Calculated properties

Cu4 In3 Ni4 Pd1 in P3m1, trigonal, 3 GPa by r2SCAN meta-GGA => a-axis length 4.199 Å, lattice parameter c 10.45 Å, volumetric mass density 9.779 g/cm3, average distance from each atom to its closest neighbor 2.519 Å, shortest In–neighbor distance in the first coordination shell 2.469 Å, longest In–neighbour distance in the first coordination sphere 3.085 Å
Al1 Bi1 Se1 in Pnma, orthorhombic, using the AlBiTe cell parameters by HSE06 hybrid DFT => strong-absorption onset (α = 10 μm⁻¹) 2.141 eV, spectral reflectance at 589 nm 32.24 %, n at 589 nm 3.572, n at 193 nm 1.333, optical extinction coefficient at a wavelength of 193 nm 1.900